[rev-vdW-DF2] aminated monoclinic HfO2(001), with 3.8 bridging NH2 and 3.8 bridging OH per nm², band of the Hf-N stretch of NH2 bonded to two Hf (one mode per cell) at the reacting site after the step N-H* + MoO2Cl2 → N-MoO2Cl* + HCl, 1.1 nm² cell (remark: the product may have lower forms): average interatomic distance in the bonds that stretch = 2.192 Å
[rev-vdW-DF2] Q³ α-cristobalite SiO2(101) surface (4.9 SiOH nm⁻²), band of the symmetric C-H stretch of CH2 bonded to two C (one mode per cell) at the reacting site after the step Ru(chd)(CO)3 → Ru(chd)(CO)2* + CO (chd = 1,3-cyclohexadiene), A_cell = 1.6 nm² (remark: the product may have lower forms): average interatomic distance in the bonds that stretch = 1.107 Å
[PBEsol] amorphous InGaZnO4 with a surface OH density of 6.9 nm⁻², band of the O-H stretch of OH bonded to Ga (one mode per cell) at the reacting site after the step O-HfCl3* + H2O → O-HfCl2(OH)* + HCl (earlier: HfCl4 binds at O-H and loses Cl as HCl), A_cell = 1.2 nm² (remark: one small patch, and a learned potential made the glass; other bonds also changed, which the equation doesn't show; the product may have lower forms): average interatomic distance in the bonds that stretch = 0.971 Å